Simulation summary

Crystal & Space group & Method & Result \\
\hline
tetragonal Ti3Cu2 & #139 & r²SCAN & density of states within about 0.2 eV of the Fermi energy 1.042 states/eV per atom \\
Nb2CoIr3 & R-3m & MS-PBEl & density of states within about 0.2 eV of the Fermi energy 1.251 states/eV per atom; spin polarization P close to the Fermi level -19.19 %; highest spin magnetic moment among all atomic sites 1.196 Bohr magnetons \\